Simulation summary

With LAK on r2SCAN geometries, we obtain for InGaZnO₄:Ce (R3m, 11.1% substitution on the Zn site, [Ce] = 1.4×10²¹ cm⁻³) (Ga and Zn on separate crystal planes, periodically arranged neutral dopants, cell fixed to the undoped r2SCAN one, spin-orbit interaction omitted) (remark: not checked against measurements) a share of the conduction band edge on Ce of 1.1 % and a spin splitting of the conduction band edge (minority minus majority) of 0.008 eV.

Calculations on MgZnO2 (Pmc21) with Ce on 12.5% of the Mg sites (2.6×10²¹ cm⁻³) (ordered alloy, periodic array of neutral dopants, at the undoped r2SCAN lattice, no spin-orbit coupling) with r2SCAN (remark: not checked against measurements) yield a share of the conduction band edge on Ce of 5.3 % and a spin splitting of the conduction band edge (minority minus majority) of 0.036 eV.